When the reaction O-H* + AlMe2(OiPr) → O-AlMe(OiPr)* + CH4 (first ligand exchange) on amorphous Ta2O5 with 4.7 OH per nm² (1.27 nm² cell) is calculated with ωB97M-V//r2SCAN+rVV10 (remark: r2SCAN+rVV10 missed its lab check on barriers; one patch of a glass that a learned potential made; the saddle covers only part of the step), the activation barrier from the adsorbed state is 0.93 eV, the apparent barrier referenced to separated reactants is -1.68 eV and the energy barrier of the reverse surface reaction, from adsorbed products is 2.00 eV.

When an In atom (bonded to 5 O; to 6 O without the defect; 3.85 Å from the defect) at interstitial H (charge -1; as a hydroxyl; nearest metals Zn at 2.5 Å, In at 2.6 Å, In at 2.8 Å, In at 2.9 Å and In at 2.9 Å) in non-crystalline In-Zn oxide of metal composition In:Zn = 5:1 is calculated with r2SCAN meta-GGA (remark: not checked against measurements; a learned potential made the glass; it may ionize in a larger cell; metals trap two of the electrons, and in HSE06 such forms are almost never as stable as charge +1; includes a lasting rearrangement of the glass; without the cell's charged background, about 0.2 eV higher per unit of positive charge; with the core hole its sign may differ), the initial-state ΔBE(In 1s) vs. the In mean in the defect-free film is -0.01 eV and the defect-induced initial-state shift in the In 1s binding energy of the same atom is 0.05 eV.

When the reaction Si-N + NH3 → Si-NH2 + H-N of one molecule with one Si-N bond in amorphous SiBCN (hydrogen content 8 at.%, cell composition Si<sub>28</sub>B<sub>24</sub>N<sub>54</sub>C<sub>8</sub>H<sub>10</sub>) (one representative 1.67 Å bond, attacked Si coordinated by 3 N and 1 C, leaving N by 3 Si at 124° and 140° to that bond) is calculated with rev-vdW-DF2 on r2SCAN+rVV10 geometries (remark: not checked against measurements; the glass is a bond-switching model; this glass's gap and easiest reactions may be those of defects), the energy of the unreacted molecule adjacent to the bond vs. the isolated molecule and guest-free glass is 2.73 eV.

We ran HSE06 on r2SCAN geometries on an O atom (bonded to 2 Ga and 1 Zn at 1.81 to 1.91 Å) in a-In–Ga–Zn–O with cation ratio In:Ga:Zn = 1:3:2 (quenched sample no. 1, free of defects) (remark: such values missed their lab check; a learned potential made the glass) and found that its ¹⁷O QCC (C_Q) is 5.23 MHz.

When Nb-doped 2H-WS<sub>2</sub> (P63/mmc) with 4.17% of W sites substituted (7.7×10²⁰ cm⁻³) (layered bulk crystal, periodic neutral dopants, pristine r2SCAN+rVV10 cell, no SOC) is calculated with HSE06 on r2SCAN+rVV10 geometries (remark: not checked against measurements), the v<sub>doped</sub>/v<sub>undoped</sub> (band velocity at the Fermi surface, supercell folding corrected) is 1.02, the Fermi-surface spectral weight of the unfolded band is 91 %, the site-projected band weight on Nb (Fermi surface) is 6.2 % and the percentage contribution of the replaced atom to the undoped band at the Fermi level is 2.9 %.

We ran RPBE//r2SCAN+rVV10 on the reaction 1/2 H2(g) → H(surface) on H-adsorbed RuAl(110) (θ = 8.0 H/nm², initially adsorbate-free surface) (lateral cell area of 1.00 nm²) (remark: r2SCAN+rVV10 missed its lab check; r2SCAN+rVV10's magnetism here may be an artefact) and found that its mean ΔE<sub>rxn</sub> from zero up to this coverage is -0.58 eV and its average reaction energy from 4.0 per nm² to this coverage is -0.61 eV.

We ran HSE06 ΔSCF on r2SCAN+rVV10 geometries on a Cl atom (bonded to Mo, and to Hf of the surface; Cl-Mo 2.46 Å, Cl-surface Hf 2.72 Å) of intact adsorbed MoOCl4 on hydroxylated m-HfO<sub>2</sub>(-111) with terminal and bridging OH coverages of 2.3 and 2.3 nm⁻² (adsorbed at an areal density of 0.76/nm²) (remark: its lab check passed, but had no case like this; partly dissociated, with a bond stretched by over 18%; a bond of the surface opens) and found that its Cl 2p3/2 BE (vs. E<sub>vac</sub> of the adsorbate-free surface, one-point calibration to experiment) is 203.85 eV.

When methoxo(methyl)bis(methylcyclopentadienyl)hafnium adsorbed on a full inhibitor layer of butanal (bound by butanal → C4H7O* + ½ H2; 4.0 per nm²), less one molecule per cell, on clean W(110) (lateral cell area: 1.48 nm²) is calculated with transition-state theory on r2SCAN+rVV10 (remark: not checked against measurements; with estimated vibrations), the Arrhenius activation energy of molecular desorption at 250 °C is 1.01 eV, the log10 of the frequency factor for molecular desorption in s⁻¹ at 250 °C is 18.8, the lg(k<sub>des</sub>/s⁻¹), molecular desorption, T = 150 °C is 6.7, the lg(k<sub>des</sub>/s⁻¹), molecular desorption, T = 250 °C is 9.0 and the lg(k<sub>des</sub>/s⁻¹), molecular desorption, T = 350 °C is 10.6.

When (dimethylamino)trimethylsilane adsorbed on H-passivated Ge(100)-2×1 with each dimer atom bonded to one H (lateral cell area: 1.28 nm²) is calculated with optB88-vdW//r2SCAN+rVV10 (remark: not checked against measurements), the molecular ΔE<sub>ads</sub> (negative for binding) is -0.61 eV.

When H2 adsorbed on a full inhibitor layer of acetic acid (bound by AcOH → C2H3O* + O* + ½ H2; 3.9 per nm²) on clean Mo(110) (lateral cell area: 1.54 nm²) is calculated with transition-state theory on rev-vdW-DF2//r2SCAN+rVV10 (remark: r2SCAN+rVV10 missed its lab check on layers' densities and losses), the lg(k<sub>des</sub>/s⁻¹), molecular desorption, T = 150 °C is 12.6, the lg(k<sub>des</sub>/s⁻¹), molecular desorption, T = 250 °C is 12.6, the lg(k<sub>des</sub>/s⁻¹), molecular desorption, T = 350 °C is 12.5 and the lg(k<sub>des</sub>/s⁻¹), molecular desorption, T = 450 °C is 12.5.

We ran r2SCAN meta-GGA on polar orthorhombic (Pca21) HfO2 with Ti on 6.25% of the cation sites ((111) film at +2% biaxial strain, one quasi-random Hf30Ti2O64 cell, uniform polarization reversal through the tetragonal structure) (remark: the same calculation in r2SCAN+rVV10 missed its lab check; the tetragonal structure is distorted; real films switch at far lower fields) and found that its ideal coercive field from the steepest point of the switching energy profile, forward is 10.3 MV/cm and its intrinsic coercive field from the maximum slope of the switching path, backward is 15.5 MV/cm.

We ran ωB97M-V//ωB97X-D3(BJ) on gaseous Ru(allyl)Br(CO)2 (name: (allyl)bromodicarbonylruthenium) (remark: not checked against measurements) and found that its vertical ionisation energy (VIE) is 8.40 eV, its adiabatic ionization potential is 8.07 eV, its E(neutral) − E(anion) with both at the neutral equilibrium geometry is 1.39 eV, its EA (adiabatic) is 2.00 eV and its anion vertical detachment energy is 2.52 eV.

We ran PBEsol on r2SCAN geometries on the I3 stacking fault, also called T2, on the (0001) plane in Zn (zinc) (P6<sub>3</sub>/mmc) (remark: not checked against measurements) and found that its planar fault energy is 110 mJ/m².

We ran ωB97M-V//ωB97X-D3(BJ) on gaseous GeF(OH)2 (name: fluorodihydroxogermanium) (remark: not checked against measurements) and found that its vertical ionisation energy (VIE) is 9.68 eV, its adiabatic ionization potential is 8.42 eV, its E(neutral) − E(anion) with both at the neutral equilibrium geometry is 1.97 eV, its EA (adiabatic) is 2.93 eV and its anion vertical detachment energy is 3.69 eV.

We ran r2SCAN meta-GGA on an O atom (bonded to 2 In, 1 Ga and 1 Zn; 3.27 Å from the defect) at interstitial H (charge -1; as H on metal; nearest metals Ga at 1.6 Å, Zn at 2.3 Å, Zn at 2.5 Å, In at 3.1 Å and Ga at 3.1 Å) in amorphous InGaZnO4 (cooled at 270 K/ps) (remark: not checked against measurements; a learned potential made the glass; usually not the lowest form at this charge; without the cell's charged background, about 0.2 eV higher per unit of positive charge; with the core hole its sign may differ) and found that its initial-state ΔBE(O 1s) vs. the O mean in the defect-free film is 0.00 eV and its defect-induced initial-state shift in the O 1s binding energy of the same atom is -0.08 eV.

When InGaZnO4 (R3m) with Si on 11.1% of the Ga sites (1.4×10²¹ cm⁻³) (crystal with Ga and Zn in separate layers, periodic array of neutral dopants, at the undoped r2SCAN lattice, no spin-orbit coupling) is calculated with r2SCAN meta-GGA (remark: the same calculation in HSE06 missed its lab check), the computed bandgap shift upon doping, measured between the host-like band edges is 0.005 eV.

When an O atom (bonded to 2 In, 1 Ga and 1 Zn; 3.28 Å from the defect) at an O vacancy (charge 0; the missing O was bonded to 1 In, 1 Ga and 2 Zn; nearest metals Zn at 1.7 Å, In at 1.7 Å, Ga at 2.0 Å, Zn at 2.4 Å and Zn at 3.5 Å) in a-In–Ga–Zn–O with cation ratio In:Ga:Zn = 2:1:3 is calculated with r2SCAN meta-GGA (remark: such values missed their lab check; a learned potential made the glass; it may ionize in a larger cell; includes a lasting rearrangement of the glass), the ¹⁷O QCC (C_Q) is 3.00 MHz and the asymmetry parameter η of the electric field gradient tensor is 0.85.

We ran RPBE//rev-vdW-DF2 on the surface step Al(CH3)2* + TiI4* → Al(CH3)2I* + TiI3* on the aluminum-terminated (110) face of Al3Ti (remark: this method puts whole depositions too far uphill; an adsorbate has partly split) and found that its Δ<sub>r</sub>E for separately adsorbed species is -0.03 eV.

We ran optB88-vdW//rev-vdW-DF2 on the reaction SiH3I* → SiH2I* + H* on Si-terminated IrSi(011) (axes b < a < c) (remark: the same calculation in rev-vdW-DF2 missed its lab check; the saddle has no imaginary mode on a rigid slab; it probably has a faster way to split; the saddle is mainly another motion than the bond's breaking) and found that its reaction barrier measured from the adsorbed reactant is 0.02 eV and its transition-state energy relative to the gas-phase reactant is -0.57 eV.

We ran r2SCAN ΔSCF on an O atom (neighbours Ga at 1.83 Å (which has 4 O), Ga at 1.84 Å (4 O), Zn at 2.06 Å (4 O)) in a-In–Ga–Zn–O with cation ratio In:Ga:Zn = 2:3:1 (quenched sample no. 1, free of defects) (remark: not checked against measurements; a learned potential made the glass) and found that its core-electron binding energy shift ΔCEBE of O 1s from the O mean in the defect-free film is 0.35 eV.

We ran transition-state theory on r2SCAN+rVV10 on Mo(CO)6 adsorbed on (0001)-oriented β-Si<sub>3</sub>N<sub>4</sub> surface exposing 6.0 Si-H sites/nm² and 6.0 NH sites/nm² (in-plane cell area 1.50 nm², pressure of the gas 10 Pa) (remark: not checked against measurements) and found that its log10(equilibrium coverage) of the molecularly adsorbed species at 250 °C, as a fraction of sites and with reactions neglected is -9.0.

We ran r2SCAN + Landauer transport on titanium on the Al sublattice at the Σ3 (111)[1-10] symmetric tilt grain boundary in NiAl with the CsCl structure (7.04 solute atoms/nm²) (remark: this method missed its lab check on pure metals' clean boundaries; may not be converged) and found that its excess specific resistance relative to the clean boundary is 0.597 fΩ m², its Sharvin-corrected specific resistance is 1.30 fΩ m², its mean electron reflection probability is 58.4 % and its Landauer conductance per unit cross-sectional area is 0.4500 ×10¹⁵ S/m².

We ran r2SCAN meta-GGA on 3C-SiC (F-43m) with Bi on 6.25% of the Si sites (3.0×10²¹ cm⁻³) (periodic array of neutral dopants, at the undoped r2SCAN lattice, no spin-orbit coupling) (remark: not checked against measurements) and found that its Fermi level relative to the conduction band minimum is 0.898 eV.

We ran ωB97X-D3(BJ) on gaseous IrBr⁻ (quartet, anion of: iridium monobromide) (remark: a ground state's spin is unsure) and found that its Ir-Br internuclear distance is 2.498 angstrom.